Computed values

Ni9Ge2As in P4/mmm, In_Ge, 1 in 8 by r2SCAN+SOC → substitution energy E_sub 0.76 eV
(1 0 0)-oriented ZrSnO4 surface in I-4m2, 7.9 Å film by PBEsol → CBM depth below vacuum 4.25 eV
(1 0 0)-oriented KAuCl2 surface in C2/m, 12.2 Å film by mBEEF → CBM depth below vacuum 2.77 eV
RuAgO4 in C2/c, Co_Ru, 1 in 4 by TM → N(E) within ~0.4 eV of E_F 0.429 states/eV per atom
(11-20)-oriented CaMg2AsSb surface in P3m1, 11.2 Å film by PBEsol → CBM depth below vacuum 3.45 eV
CoAl3 in P63/mmc, neutral Al_Co, 32-atom cell, Al-rich by HSE06 (remark: doubtful: it includes the strain energy of another functional's geometry) → E_f 2.65 eV
CaLaNi4Ge2 in P-6m2, (11-20) surface, 4.1 Å film by r2SCAN+rVV10 (remark: doubtful: it includes the strain energy of another functional's geometry) → surface energy γ 1.54 J m⁻²
(0 1 0)-oriented M-type GdTaO4 surface in C2/c, 11.0 Å film by PBEsol → average nearest-neighbor distance ⟨d_NN⟩ 1.938 Å, film thickness (nucleus to nucleus) 10.20 Å, min. internuclear distance 1.842 Å
IrNi5 in Amm2 by PBEsol → volume per atom 11.2 Å3/atom
SrCu3, film with its surfaces parallel to the (11-20) planes, about 10 Å thick, with Ag for the outermost Cu by HSE06 → calculated band-gap energy 0.00 eV
Ta2Nb4C3N3 in P-3m1, neutral C interstitial, 48-atom cell, from the pure elements by SG4 (remark: doubtful: it includes the strain energy of another functional's geometry) → E_f 4.05 eV
(1 1 0)-oriented Co2ZnSi surface in P4/mmm, 15.2 Å film by PBEsol → work function 4.93 eV
HfSeHBr in R3m, ultrathin sheet, 1 layer by LDA (remark: doubtful: it includes the strain energy of another functional's geometry) → enthalpy of formation -1.28 eV/atom
(1 1 0)-oriented Cr3CAs surface in Cmcm, 5.6 Å film by r2SCAN (remark: not the ground state; doubtful) → net magnetic moment μ 1.26 μB/atom
cinnabar HgTe, Mn_Hg, 1 in 12 by WC → total spin moment per cell 4.999 Bohr magnetons, maximum spin magnetic moment on a single atom 4.190 Bohr magnetons
(1 1 0)-oriented MnNiSn surface in F-43m, 10.2 Å film by HSE06 (remark: doubtful: it includes the strain energy of another functional's geometry) → surface energy γ 1.18 J m⁻²